DFT results

Q: What does r²SCAN give for NaTaO2 in R3m (remark: without LO-TO splitting)?
A: The top optical phonon is 637 cm⁻¹.

Q: What does r²SCAN give for Ba4O3(O2) in I4mm (remark: without LO-TO splitting)?
A: The top optical phonon is 932 cm⁻¹.

Q: What does r²SCAN+rVV10 give for Na2AuSb in Cmcm (remark: without LO-TO splitting)?
A: The top optical phonon is 205 cm⁻¹.

Q: What does r²SCAN+rVV10 give for SnICl in P21/c (remark: without LO-TO splitting)?
A: The top optical phonon is 245 cm⁻¹.

Task: estimate the r²SCAN result for CsAlF4 in P-62m (remark: without LO-TO splitting).
Answer: top optical phonon 696 cm⁻¹

Task: estimate the r²SCAN result for RbVB2O6 in Cc (remark: without LO-TO splitting).
Answer: top optical phonon 1442 cm⁻¹

Q: What does r²SCAN give for K3BF6 in Fm-3m (remark: without LO-TO splitting)?
A: The top optical phonon is 612 cm⁻¹.

Q: What does r²SCAN give for TlLuSi2O7 in C2 (remark: without LO-TO splitting)?
A: The top optical phonon is 1109 cm⁻¹.

Task: estimate the r²SCAN result for Na2ThSb2 in P-3m1 (remark: without LO-TO splitting).
Answer: top optical phonon 177 cm⁻¹

Q: What does r²SCAN give for NaLiBeF4 in Pnma (remark: without LO-TO splitting)?
A: The top optical phonon is 891 cm⁻¹.

Task: estimate the GGA-PBEsol result for α-GaPO4 in P3121 (remark: without LO-TO splitting).
Answer: top optical phonon 1158 cm⁻¹

Q: What does r²SCAN give for LaB2N3 in Cmc21 (remark: without LO-TO splitting)?
A: The top optical phonon is 1174 cm⁻¹.

Task: estimate the r²SCAN result for ZrCoBi in F-43m (remark: without LO-TO splitting).
Answer: top optical phonon 218 cm⁻¹

Task: estimate the r²SCAN result for Cs2CaHfO4 in I-4 (remark: without LO-TO splitting).
Answer: top optical phonon 752 cm⁻¹

Task: estimate the HSE06 result for LuAuO2 in R-3m (remark: without LO-TO splitting).
Answer: top optical phonon 670 cm⁻¹

Q: What does r²SCAN+rVV10 give for Cs2K8U5O20 in I4/mmm (remark: without LO-TO splitting)?
A: The top optical phonon is 785 cm⁻¹.